Calculated properties

crystal, space group, system, functional, remark, result, lab value
Al35GaAs36, P-3m1, -, r²SCAN, -, volume 18.1 Å³ per atom, -
wolframite-type ScTaO4, P2/c, Mg on Sc's site, "the study of a defect (r2SCAN, against HSE06's band edges, with one trapped carrier's self-interaction removed)", -, dopant's formation energy in mid-gap -0.27 eV, -
InY3C, Pm-3m, -, r²SCAN, -, net magnetic moment 0.00 μB per atom, -
Mo2Te3Se, P3m1, -, rev-vdW-DF2, -, formation energy -0.34 eV per atom, -
PrBa2SbO6, R-3, -, r²SCAN, 4f moments left out, net magnetic moment 0.00 μB per atom, -
Cd3TeS2, Cmc21, -, r2SCAN+rVV10, -, shear modulus 15 GPa; Young's modulus 41 GPa, -
ZnInAsSe, R3m, "neutral Se vacancy, Se-rich", r2SCAN+rVV10, -, formation energy 3.27 eV, -
SnHf2, P63/mmc, -, r²SCAN, -, bulk modulus 121 GPa, -
Mg3CdSe4, I-42m, -, r2SCAN+rVV10, -, formation energy -1.27 eV per atom, -
InSb, -, (110) face, RPBE, relaxed again to a volume 9% larger than its try's, adsorption energy of H by RPBE 0.89 eV, -
Ti4SnO10, P-1, "gap: HSE06, wavelength: 589, thickness: 500", r2SCAN+rVV10, -, theoretical Kane energy of the transition across the least direct gap 0.00 eV, -
BeRh2Ti, Fm-3m, -, r²SCAN, -, net magnetic moment 0.00 μB per atom, -
K2Pd2Sb, R-3m, -, r²SCAN, -, mean energy of a set of vacancies 0.80 eV, -
Sb4SiTe7, P-3m1, -, HSE, -, theoretical band gap 0.49 eV, -
Fe2P-type Pt2Ge, -, compare: structure, LDA against the same structure relaxed again, -, energy in LDA above the lower structure in its try's report 34 meV per atom, -
Pd5SmAs, P4/mmm, -, r²SCAN, 4f moments left out, net magnetic moment 0.00 μB per atom, -
spinel CdDy2S4, -, -, HSE, 4f levels left out, theoretical least direct gap 2.02 eV; theoretical band gap with spin-orbit coupling 1.97 eV, "band gap = 2.5 eV (spinel), band gap = 2.5 eV (spinel, another study gives 1.20 eV)"
α-VSr2O4, -, "(001) face, on: anion, u: V 3", r2SCAN+U with 3 eV on V, -, adsorption energy of H on an anion -0.56 eV, -
ZnCdMg2O4, I-42m, -, HSE, -, theoretical band gap 2.99 eV, -
CaFe2O4-type Ti2NaO4, -, (100) face, r²SCAN, -, surface energy 0.88 J/m², -
AlReGe, I4mm, -, r²SCAN, -, formation energy -0.26 eV per atom, -
Ni15Co2Sc2, R-3m, -, r²SCAN, -, root-mean-square Fermi velocity 2.33 10⁵ m/s; plasma frequency along a 3.29 eV; plasma frequency along b 3.29 eV; plasma frequency along c 3.41 eV, -
NaLi2LaBi2, P-3m1, interstitial Zn, "the study of a defect (r2SCAN+rVV10, against HSE06's band edges)", -, "defect's formation energy in mid-gap, under the growth that favours it 1.65 eV; interstitial's formation energy in mid-gap, from its element 1.59 eV", -
Sc5Ge2, C2/c, -, r2SCAN+rVV10, the magnetic order is undecided, net magnetic moment 0.00 μB per atom, -